With r2SCAN meta-GGA, we obtain for hexagonal ZrB2 (zirconium boride) [#191] (AlB2-type, (0001)[2-1-10] shear, other stress components relaxed) (remark: past the first instability in r2SCAN) a length of the most stretched Zr–B bond at 24.5% shear strain of 2.921 Å, a length of the most stretched Zr–B bond at 28% shear strain of 2.984 Å, a length of the most stretched Zr–B bond at 31.5% shear strain of 3.049 Å and a length of the most stretched Zr–B bond at 35% shear strain of 3.114 Å.